First-principles data

| Formula | Space group | System | Functional | Remark | Result |
|---|---|---|---|---|---|
| gaseous Nb(iPr)Cl4 | - | name: tetrachloro(isopropyl)niobium | PBE0-D3(BJ)//ωB97X-D3(BJ) | not checked against measurements | vertical ionization energy 9.59 eV; adiabatic ionisation energy 8.27 eV; electron affinity at the fixed neutral geometry 2.32 eV; AEA 2.66 eV; vertical electron detachment energy of the anion 2.91 eV |
| ordered Mg0.125Zn0.875Se | F-43m | tungsten on the zinc site (W(Zn)), an ordered alloy, on the 4b site with 4 Se neighbours at a mean 2.47 Å, in the growth that favours it most, with chemical potentials relative to the elements of 0 eV for W and -0.79 eV for Zn | r2SCAN with HSE06 band edges | an unsure finite-size correction; not checked against measurements | defect formation energy at the valence band maximum (q = +4) 1.14 eV; defect formation energy at the valence band maximum (q = +3) 0.85 eV |
| MoSi2 | P6222 | C40 structure, in shear on (0001) along [-12-10], other stresses relaxed | DFT (r2SCAN) | treated as a metal, though r2SCAN gives it a small gap | elastic strain energy per atom at a shear strain of 1.4% 1.3 meV per atom; elastic strain energy per atom at a shear strain of 3.5% 8.0 meV per atom; elastic strain energy per atom at a shear strain of 7% 31.7 meV per atom; elastic strain energy per atom at a shear strain of 10.5% 70.5 meV per atom; elastic strain energy per atom at a shear strain of 14% 123.5 meV per atom; elastic strain energy per atom at a shear strain of 17.5% 189.0 meV per atom |
| amorphous indium zinc oxide with an atomic In:Zn ratio of 1:2 | - | Zn atom (bonded to 4 O; 2.89 Å from the defect) at an O vacancy holding one H (charge +1; as H on metal; the missing O was bonded to 3 Zn; nearest metals Zn at 1.7 Å, Zn at 1.8 Å, Zn at 2.7 Å, Zn at 2.9 Å and Zn at 3.2 Å) | DFT (r2SCAN) | such values missed their lab check; a learned potential made the glass; the sign means little, as η is near 1 | ⁶⁷Zn quadrupole coupling constant (C_Q) -22.7 MHz; EFG tensor asymmetry 0.92 |
| gaseous MoOCl(OEt) | - | name: chloro(ethoxo)oxomolybdenum | binary-encounter-Bethe (BEB) theory on G0W0 levels//ωB97X-D3(BJ) | not checked against measurements | total electron-impact ionization cross section Q_ion(70 eV) 17.1 Å²; total electron-impact ionization cross section Q_ion(100 eV) 16.9 Å²; total electron-impact ionization cross section Q_ion(200 eV) 13.7 Å²; total electron-impact ionization cross section Q_ion(500 eV) 8.22 Å²; total electron-impact ionization cross section Q_ion(1000 eV) 5.02 Å² |
| isolated (110)-oriented GaN slab with 10 cation planes, cut from the F-43m zinc blende structure | - | indexed on a 4.5 × 4.5 × 4.5 Å cell, 2×2 cell, with 3 H2O taken up on each face per 57 Å² cell | PBEsol on r2SCAN+rVV10 geometries | not checked against measurements; sensitive to the arrangement of H | absolute value of the vacuum-level discontinuity across the film 0.00 eV |
| O-vacancy–H complex near the SiO2/Si0.75Ge0.25(110) interface (Si0.75Ge0.25 strained to Si) | - | 0.3 Å into the amorphous SiO2 from interface 1 | hybrid DFT (HSE06) | one site in one model; this method missed its lab check | isotropic part of the 29Si hyperfine tensor at the atom with the largest spin, charge state 0 -316.1 MHz |
| HfB2 | P6/mmm | migration of the vanadium interstitial | optB86b-vdW on r2SCAN geometries | not checked against measurements; may not be converged with the cell's size | formation energy of the highest transition state for V migration, referenced to bulk V 12.02 eV |
| alpha-cristobalite SiO2 (101) surface carrying 4.9 × 10¹⁴ single silanols/cm² | - | band of the C-C stretch of CH3 bonded to C (the 3rd highest in wavenumber of 3 such; 2 modes per cell) at the reacting site after the step O-H* + Mo(NtBu)2(NMe2)2 → O-Mo(NtBu)2(NMe2)* + HNMe2, 1.6 nm² cell | rev-vdW-DF2 | the product may have lower forms | mean internuclear distance r of the bonds taking part in the stretch 1.538 angstrom |
| the reaction Co(tmeda)Cl2(g) + 5/3 Al(N(CH3)2)3(g) → CoAl(s) + 2/3 AlCl3(g) + 5 CH3NCH2(g) + 3/2 C2H4(g) + 2 HCN(g) + 9/2 H2(g) + CH4(g) | - | tmeda: tetramethylethylenediamine | ωB97M-V with measured sublimation enthalpies and rev-vdW-DF2's formation energy of the solid | this method missed its lab check | reaction enthalpy ΔH at T = 298 K 8.38 eV |
| non-crystalline In–Ga–Zn oxide with [In]:[Ga]:[Zn] = 1:4:1 | - | O atom (bonded to 3 Ga at 1.87 to 2.02 Å), defect-free, quenched sample 5 | r2SCAN with semicore states | such values missed their lab check; a learned potential made the glass | oxygen-17 quadrupolar coupling C_Q 5.07 MHz |
| SiC | P63mc | Nb on Si's site at the C core of the Frank partial of vacancy type, 4H polytype, Burgers vector 1/4[0001], line along ⟨11-20⟩, fault plane (0001), lowest core structure found, one defect per 12.3 Å of line | DFT (r2SCAN) | - | nearest-neighbour distance of Nb in the bulk, charge state +1 2.02 angstrom; q_Löwdin(Nb), bulk, defect charge +1 1.23 e |
| monocation [Ru(HO2)3(H2O)3]⁺ in water solution | - | distorted octahedral, singlet, ligand bound by 3 O, protonated at O ×3; ligand, in any protonation state: peroxide | ωB97M-V/SMD//B3LYP-D4 with no outer waters | a structure keeps a stray imaginary mode | ε_HOMO -10.237 eV; E_LUMO (possibly a diffuse state) -1.483 eV; continuum solvation energy -340.0 kJ mol⁻¹; electric dipole moment μ (centre-of-mass origin) 9.63 D |
| NO_Se substitutional complex in monolayer 1T-PtSe2 without substrate | - | - | rev-vdW-DF2 | such values missed their lab check | charge-state transition level (+1/0) referenced to the VBM -0.02 eV; charge-state transition level (+1/0) under the CBM 1.32 eV; CTL (+1/0) w.r.t. vacuum -5.88 eV |
| Ti-site Mn dopant–oxygen vacancy complex at the 180° (100) domain wall in tetragonal BaTiO3 | - | with a and b clamped to SrTiO3, charge 0, defect at (0.5, 0.5, 0.5) and (0.5, 0.5, 0) of the non-polar parent's cell, one defect per 65 Å² of wall | r2SCAN on r2SCAN+rVV10 geometries | not checked against measurements; one structure has almost no gap; the defect partly reverses its neighbours | defect-to-DW binding energy (positive means attraction) 0.053 eV; abs(E_domain 1 − E_domain 2) of the defect 0.001 eV |
| amorphous In-Ga oxide (In:Ga = 1:1) | - | H atom (of a hydroxyl; nearest O at 0.990 and 1.66 Å; its O has Ga at 1.98 Å (which has 5 O), In at 2.03 Å (4 O)) at interstitial H (charge +1; as a hydroxyl; nearest metals In at 2.4 Å, Ga at 2.4 Å, Ga at 2.5 Å, In at 2.6 Å and In at 3.8 Å) | DFT (r2SCAN) | such values missed their lab check, which had only other elements; a learned potential made the glass | electric quadrupole coupling constant C_Q of the ²H nucleus 0.210 MHz; EFG tensor asymmetry 0.08 |
| gas-phase dissociative electron attachment e⁻ + CoCp(C4H6) → CoCp⁻ + 1,3-C4H6 | - | ligand: butadiene | PBE0-D3(BJ)//ωB97X-D3(BJ) | not checked against measurements; a structure keeps a stray imaginary mode | 0 K thermochemical threshold energy 1.52 eV |
| tetragonal SrTiO3 | I4/mcm | Mn on Ti's site, net spin 4 μB at charge -1 and 5 μB at charge -2 | hybrid DFT (HSE06) | depends on the cell's size; may include a distortion of the host itself | configuration-coordinate difference ΔQ between the q = -1 and q = -2 equilibrium geometries 2.74 amu^½ Å; maximum atomic displacement between charge states -1 and -2 0.21 angstrom |
| Ge_Ti in a-TiSi | - | mean over sites | DFT (r2SCAN) | not checked against measurements; a learned potential made the glass; only 2 sites gave a value; sites were chosen for an easy hop of the host's atom | migration barrier into a neighboring Ti vacancy 0.33 eV |
| monoclinic HfO2(-111) hydroxylated to 2.3 terminal OH/nm² and 2.3 bridging OH/nm² | - | reaction O-H* + Si3H8 → O-SiH2(SiH3)* + SiH4 (first ligand exchange), 1.31 nm² cell | transition-state theory on r2SCAN+rVV10 | this method missed its lab check on barriers | log10 of the rate constant (s⁻¹) for reaction from the adsorbed state at 300 °C 5.0; log10 of the rate constant (s⁻¹) for reaction from the adsorbed state at 400 °C 6.1 |
| Si(001) with an overlayer of Si4O5N2 | - | Si atom (bonded to 1 H at 1.58 Å, 1 O at 1.66 Å, 1 F at 1.70 Å and 2 Si at 2.34 to 2.39 Å; bonded to the added F; 0.9 Å into the Si from the interface) at a regular Si-Si bond with added F (charge -1; 1.0 Å into the Si from the interface) in a stack | PBEsol ΔSCF on HSE06 geometries | atoms' shifts narrowly missed their lab check; one small model of the interface; atoms move off their sites; a bond of the stack has broken; the frozen core made Si's shifts 12% too large in test molecules | BE(Si 2p) − mean BE(Si 2p inside defect-free Si) 0.50 eV; initial-state (IS) core-level shift ΔE_IS of Si 2p, with the mean binding energy inside the defect-free silicon taken as zero -0.08 eV; final-state relaxation part of the Si 2p chemical shift vs. the average line inside defect-free silicon 0.58 eV |
| unsupported 8-cation-layer ZrO2 (-101) slab cleaved from the monoclinic P21/c phase | - | with 3 NH3 taken up on each face per 35 Å² cell | one-shot HSE06 on r2SCAN+rVV10 orbitals and geometries | this method missed its lab check; sensitive to the arrangement of H; the k-mesh can miss a band edge | bulk-referenced ionization potential (average of the two surfaces) 5.08 eV |
| amorphous gallium zinc oxide with an atomic Ga:Zn ratio of 1:1 | - | O atom (neighbours Ga at 1.84 Å (which has 4 O), Ga at 1.92 Å (4 O), Zn at 1.98 Å (3 O); 2.45 Å from the defect) at an O vacancy holding one H (charge +1; as H on metal; the missing O was bonded to 1 Ga and 3 Zn; nearest metals Zn at 1.9 Å, Zn at 1.9 Å, Ga at 2.0 Å, Zn at 2.4 Å and Zn at 3.7 Å) | LAK ΔSCF on r2SCAN geometries | not checked against measurements; a learned potential made the glass; without the cell's charged background, about 0.2 eV higher per unit of positive charge | O 1s chemical shift in binding energy, referenced to the average of all O sites in the defect-free film 0.05 eV |
| Ir | Fm-3m | cleavage through a sheet of interstitial H in the (111) plane, 7.82 H per nm² or 1 per 2 primitive cells of the plane, neutral cell, cut between atomic planes 2.22 Å apart | DFT (r2SCAN) | - | relaxed ΔW_sep per H atom (bulk-to-surface E_seg, negative if embrittling) -1.61 eV; relative change in relaxed cleavage energy compared with the pristine crystal -40.0 % |
| hydroxylated rutile SnO2(110) (4.7 terminal OH nm⁻², 4.7 bridging OH nm⁻²) | - | reaction O-H* + In(acac)3 → O-In(acac)2* + Hacac (first ligand exchange), 1.29 nm² cell | r2SCAN+rVV10 | crowded by its periodic images; sensitive to the slab's thickness; the saddle may be that of another motion | ΔZPE‡ (transition state minus adsorbed state) -0.02 eV; zero-point correction to E_TS, with the separated reactants as the zero of energy -0.03 eV |
| R3m InGaZnO4 with B substituted for 6.25% of the In atoms (7.7×10²⁰ cm⁻³) | - | crystal with Ga and Zn in separate layers, periodic array of neutral dopants, at the undoped r2SCAN lattice, site symmetry 3m, no spin-orbit coupling | DFT (r2SCAN) | not checked against measurements; another form is close in energy, and other methods may prefer it | number of free charge carriers in the host bands per impurity atom 0.00 |
| clean c-TaN(100) with a distorted structure | - | Cl atom (bonded to Ta of the surface; one of 2 alike) of reacted GeCl4 (split into Cl2Ge (on Ta) and 2 × Cl (on Ta)), coverage 0.65 per nm² | r2SCAN on r2SCAN+rVV10 geometries | the thin slab distorts; the surface is metastable, as it has a lower form; other products may be lower | Bader charge on Cl in the ground state -0.65 e; QTAIM charge of Cl in the presence of the core hole, including the hole's charge 0.00 e; extra electrons in the adsorbate's Bader volumes with the core hole relative to the ground state (overestimate of charge transfer) 0.48 |
| amorphous gallium zinc oxide with an atomic Ga:Zn ratio of 1:5 | - | random O atom, defect-free | LAK with a full core hole on r2SCAN geometries | such values missed their lab check; a learned potential made the glass | onset energy E_onset of the O K absorption edge at 0.25 Mb (average of 56 site values, 1 eV broadening, calibrated against the measured ZnO peak) 532.16 eV; minimum O K-edge absorption onset over 56 sites (cross-section threshold 0.25 Mb, 1 eV broadening, calibrated to the measured ZnO peak) 531.35 eV; photon energy at which the O K-edge absorption cross-section rises to 0.25 Mb (highest of 56 sites, 1 eV broadening, calibrated on the experimental ZnO peak) 532.87 eV; 1σ scatter of the O K-edge XAS onset over 56 sites 0.31 eV; average O K-edge XAS onset for the 3 atoms with 2 Ga and 1 Zn nearest neighbors (σ_abs = 0.25 Mb, 1 eV broadening, calibrated against the measured peak of ZnO) 532.42 eV; average O K-edge XAS onset for the 6 atoms with 1 Ga and 2 Zn nearest neighbors (σ_abs = 0.25 Mb, 1 eV broadening, calibrated against the measured peak of ZnO) 532.06 eV |
| adsorbate-free W (110) facet | - | C atom (in C6H15NSi; bonded to 3 H and C; one of 3 alike) of reacted SiH3(NiPr2) (split into C6H16NSi (on W) and H (on W)), coverage 0.88 per nm² | RPBE ΔSCF on r2SCAN+rVV10 geometries | not checked against measurements; other products may be lower; the hole is probably overscreened in this small cell; a charge-transfer final state, so the main line may lie higher | E_B(C 1s) + Φ(adsorbate-free surface) − E_B(C 1s, C bonded to 3 H and C in SiH3(NiPr2) gas) -0.34 eV |
| a-InGaZnO4 (cooling rate 3 K/ps) | - | O atom (bonded to 1 In, 1 Ga and 1 Zn; 2.73 Å from the defect) at an O vacancy holding two H (charge +2; as one H on metal and a hydroxyl; the missing O was bonded to 2 In and 2 Zn; nearest metals In at 2.1 Å, In at 2.1 Å, Zn at 2.2 Å, Zn at 2.5 Å and Ga at 3.4 Å) | LAK on r2SCAN geometries | such values missed their lab check; a learned potential made the glass | oxygen-17 quadrupolar coupling C_Q 4.23 MHz |
| aqueous conversion of [Sn(NH2OH)(OH)(H2O)2]⁺ (distorted seesaw, singlet, ligand bound by 1 O on N, protonated at amine N) to [Sn(NH2OH)(OH)(H2O)]⁺ (trigonal pyramidal, singlet, ligand bound by 1 O on N, protonated at amine N) | - | balanced by liquid water; ligand, in any protonation state: hydroxylamine | LC-ωPBE-D3(BJ)/SMD//B3LYP-D4 with no outer waters | not checked against measurements | standard-state Gibbs free energy change (25 °C) -6.2 kJ mol⁻¹ |
| CH3CH(CH3)NCHCH3 adspecies on the Al termination of NiAl(100) | - | - | rev-vdW-DF2 | - | nearest surface Al distance from adsorbate C 2.09 angstrom; nearest surface Al distance from adsorbate N 1.98 angstrom; C–C bond length in the adsorbate 1.53 angstrom; longest carbon-nitrogen bond length in the adsorbate 1.52 angstrom |